First-principles data

- Sc3Rh2Al [P4/mmm], (110) surface, 4.6 Å film: HISS E_vac − EF 3.70 eV
- güggenite (MgCu2O3), Ir_Mg defect, 1 in 8: HSE06 (remark: doubtful) total spin magnetic moment of the cell 7 μ_B
- Si4CGe3 [Pmm2], Sn_C defect, 1 in 4: HSE06 theoretical largest energy gap near the Fermi level 0.474 eV, theoretical energy of the lowest unoccupied state relative to the highest occupied state 0.474 eV
- ordered Hf0.75Zr0.25O2 [I-42m]: r2SCAN B0 202 GPa
- Pd14AuBi [P4/mmm], neutral V_Pd defect (site 1 of 5), 32-atom cell: r2SCAN DOS within ~0.4 eV of EF 1.219 states/eV per atom
- PdAg4Sn [C2/m]: LDA (VWN) DOS within ~0.2 eV of EF 0.322 states/eV per atom
- TlCdSbBr6 [P312], neutral V_Br defect, 27-atom cell: LDA total spin magnetic moment of the cell 0.999 μ_B, maximum local spin moment 0.326 μ_B
- Rb5CoTeO2 [P4/mmm]: r2SCAN maximum local spin moment 1.765 μ_B
- Sn2Si6C7Ge [R3m]: SCAN+rVV10 DOS within ~0.4 eV of EF 0.089 states/eV per atom
- ZrMoGe [Pnma], (0 1 0) surface, 5.3 Å film: r2SCAN+SOC DOS within ~0.2 eV of EF 0.890 states/eV per atom
- MnPbTeO6 [P312]: PBEsol (remark: not the ground state) lowest zone-centre optic mode frequency (negative when imaginary) 81.60 cm-1
- TeAsI [P21/m], neutral As_I defect, 24-atom cell, from the pure elements: r2SCAN+D3(BJ) energy of formation 2.17 eV
- Ir3S8 [R-3], Cl_S defect (4-fold site), 1 in 24: r2SCAN lattice constant a 8.025 Å, unit cell dimension c 9.965 Å, average distance from the impurity site to the 4 nearest atoms 2.505 Å, volume change per atom 0.917 %
- PdIn [Pm-3m], Sb substituting for In, 1 in 16: PBEsol (remark: doubtful) substitution energy E_sub 0.62 eV
- Rb2Na4AsP [Pmm2]: PET-MAD-S 1.6 (machine-learned potential) volume 30.2 A^3/atom
- Sc2MnGe2 [P4/mbm], (1 0 0) surface, 6.5 Å film: HSE06 (remark: not the ground state) theoretical electronic band gap 0.00 eV
- Ta2NbGa2 [P4/mbm], (1 0 0) surface, 3.4 Å film: BEEF-vdW (remark: doubtful: it includes the strain energy of another functional's geometry) surface formation energy 2.49 J m⁻²
- Mg5ZnO6 [P4/mmm], Cd_Zn defect, 1 in 4: DSH theoretical largest energy gap near the Fermi level 5.875 eV, theoretical energy of the lowest unoccupied state relative to the highest occupied state 5.875 eV
- SrCaZn2Si2 [P-3m1], (11-20) surface, 8.4 Å film: PBEsol (remark: doubtful: this method may have relaxed the cell to another structure than the given one) DOS within ~0.2 eV of EF 0.145 states/eV per atom
- rock-salt RuH, Fe_Ru defect, 1 in 16: PBEsol substitution energy E_sub -0.13 eV
- Pt2CuAl [Pmmm], neutral Cu vacancy, 32-atom cell: r2SCAN DOS within ~0.4 eV of EF 0.261 states/eV per atom
- La3BiO3 [C2/m], S_O defect (site 3 of 3), 16.7% S: HSE06 theoretical largest energy gap near the Fermi level 0.694 eV, theoretical energy of the lowest unoccupied state relative to the highest occupied state 0.694 eV
- Hf3In4 [P4/mbm], (1 1 0) surface, 14.3 Å film: PET-OMAD-S (machine-learned potential) surface formation energy 1.05 J m⁻²
- V8GaC4 [P-1], neutral Vac_V defect (site 4 of 4), 26-atom cell, from the pure elements: r2SCAN+D3(BJ)-ATM (remark: doubtful: it includes the strain energy of another functional's geometry) energy of formation 4.07 eV